{"compound": "Cd2Hg2SeTe3", "space_group": "P3m1", "method": "PET-OMat-S (machine-learned potential)", "remark": "without LO-TO splitting", "ω_max(Γ) [cm-1]": 169}
{"compound": "InAl3N3As", "space_group": "P3m1", "method": "SevenNet-l3i5 (machine-learned potential)", "remark": "doubtful: it relaxed to a cell whose proportions differ from the given one's by over 8%; without LO-TO splitting", "ω_max(Γ) [cm-1]": 615}
{"compound": "Ge9Si5", "space_group": "R3m", "method": "PBEsol", "remark": "without LO-TO splitting", "ω_max(Γ) [cm-1]": 467}
{"compound": "TiPtNi2", "space_group": "P4/mmm", "method": "SOGGA", "remark": "without LO-TO splitting", "ω_max(Γ) [cm-1]": 252}
{"compound": "ZrMoS4", "space_group": "Pmmn", "system": "+1.2% axial strain in the [100] direction", "method": "r²SCAN+D3(BJ)", "remark": "without LO-TO splitting", "ω_max(Γ) [cm-1]": 390}
{"compound": "Cs2SiGeH6", "space_group": "Pm", "method": "MACE-MPA-0+D3(BJ) (machine-learned potential)", "remark": "doubtful: it relaxed to a cell whose proportions differ from the given one's by over 8%; without LO-TO splitting", "ω_max(Γ) [cm-1]": 1863}
{"compound": "Rb2HfF4Cl2", "space_group": "C2/m", "method": "SevenNet-0 (machine-learned potential)", "remark": "without LO-TO splitting", "ω_max(Γ) [cm-1]": 552}
{"compound": "ordered Sn0.25Si0.25Ge0.5", "space_group": "P3m1", "method": "SG4", "remark": "without LO-TO splitting", "ω_max(Γ) [cm-1]": 387}
{"compound": "ZrPd6In", "space_group": "P4/mmm", "method": "PET-OMat-S (machine-learned potential)", "remark": "without LO-TO splitting", "ω_max(Γ) [cm-1]": 192}
{"compound": "Sc4As3S", "space_group": "Cmmm", "system": "+1% biaxial strain in the (001) plane", "method": "PET-MAD-S 1.6 (machine-learned potential)", "remark": "without LO-TO splitting", "ω_max(Γ) [cm-1]": 255}
{"compound": "Cu4Si", "space_group": "Cmmm", "method": "PET-MAD-S 1.6 (machine-learned potential)", "remark": "without LO-TO splitting", "ω_max(Γ) [cm-1]": 366}
{"compound": "La4Ag3Zn", "space_group": "P4/mmm", "system": "external pressure of 8 GPa", "method": "PET-OMat-S (machine-learned potential)", "remark": "without LO-TO splitting", "ω_max(Γ) [cm-1]": 146}